Simulation summary

Compound & Symmetry & System & Method & Remark & Principal ¹³⁹La hyperfine value (smallest in size) [MHz] & Principal ¹³⁹La hyperfine value (middle in size) [MHz] & Principal ¹³⁹La hyperfine value (largest in size) [MHz] \\
\hline
hexagonal lanthana & #164 & Cr incorporated on the La sublattice (Cr$_\text{La}$), charge -1, spin 2, about C1 symmetry, nucleus: La with 7 O at 2.34 to 2.77 Å, 4.03 Å from the atom with the most spin & HSE06 & hardly checked against measurements for such a metal; the isotropic part lacks core polarization & 1.18 & 1.39 & 2.06 \\